Simulation summary

compound & symmetry & functional & result \\
\hline
tetragonal VCu$_4$Zn$_5$ & P4/mmm & r2SCAN & states at the Fermi level 0.28 per eV per atom \\
orthorhombic FeIr$_3$ & Pmmm & r2SCAN & volume 13.8 Å³/atom \\